Calculated properties

formula  symmetry  theory  result
Sr2RhZnN  P4/mmm  r²SCAN  elastic tensor component C11 113 GPa; elastic tensor component C12 15.5 GPa; elastic tensor component C13 34.3 GPa; elastic tensor component C33 274 GPa; elastic tensor component C44 29.6 GPa; elastic tensor component C66 15.9 GPa
HfNbSe4  P2/m, No. 10  r2SCAN+rVV10  ⟨ε2^inter⟩ (800–2500 nm) 7.3
GdWO4Cl  C2/m, No. 12  r²SCAN  average Gd Bader charge 2.26 e; average W Bader charge 3.00 e; average O Bader charge -1.13 e; average Cl Bader charge -0.74 e
RbKHgF6  P3m1  r²SCAN  shortest Hg–F distance 2.08 angstrom; shortest K–F distance 2.86 angstrom; shortest Rb–F distance 2.86 angstrom
K2Tl2CdCl6  C2/m, No. 12  r2SCAN+rVV10  electron mass 7° off the [101] direction 0.45 m_e; effective electron mass in the b direction 0.46 m_e; electron mass 9° off the [10−1] direction 1.3 m_e
RbCuZrTe2S  Cmcm, No. 63  r2SCAN+rVV10  ratio of absorption cross-section to particle volume for a small sphere suspended in water at wavelengths of 400 to 700 nm 14 μm²/μm³; ratio of absorption cross-section to particle volume for a small sphere suspended in water at wavelengths of 700 to 1350 nm 3.4 μm²/μm³
Sc3Ir2Zn3  P-62m  r²SCAN  electronic density of states at the Fermi level N(EF) 0.78 per eV per atom
Sc2ZnB2  Cmmm, No. 65  r²SCAN  reflectance at 450 nm 42 %; reflectance at 550 nm 39 %; reflectance at 633 nm 32 %; reflectance at 650 nm 32 %